Compound & Symmetry & Case & Theory & Remark & Result \\
\hline
InAlP$_{2}$ & P$\bar{4}$m2 & Ti-on-Al substitution (TiAl) & DD-RSH-CAM & less sure for a partly filled d or f shell; this method missed its lab check & (+1/0) donor level above the valence band 0.53 eV; (+1/0) donor level below the conduction band 1.85 eV; (0/-1) acceptor level above the valence band 1.69 eV; (0/-1) acceptor level below the conduction band 0.69 eV \\
m-HfO$_{2}$ & - & W-vacancy pair (WHf–VHf), M$_{tot}$ = 2 μ_B at q = +2, M$_{tot}$ = 1 μ_B at q = +1 & r²SCAN & the same atoms are lower as another defect; the pair isn't bound at some charges; this method missed its lab check & (+2/+1) double donor level above the valence band 0.17 eV; (+2/+1) double donor level below the conduction band 4.41 eV \\
MgZnSe2 & P-4m2 & Mo on Zn's site, an ordered alloy & DD-RSH-CAM & less sure for a partly filled d or f shell & (+2/+1) double donor level above the valence band 1.11 eV; (+2/+1) double donor level below the conduction band 2.64 eV; (+1/0) donor level above the valence band 1.95 eV; (+1/0) donor level below the conduction band 1.80 eV; (0/-1) acceptor level above the valence band 3.14 eV; (0/-1) acceptor level below the conduction band 0.62 eV \\
zinc blende GaP & F$\bar{4}$3m & Mg-O pair (MgGa–OP), ground-state configuration in each charge state & HSE & not checked against measurements & (-1/-2) double acceptor level above the valence band 1.84 eV; pressure coefficient of ε(-1/-2) − E$_{V}$ -7 meV/GPa; pressure derivative of the (-1/-2) level depth below the conduction-band minimum -13 meV/GPa \\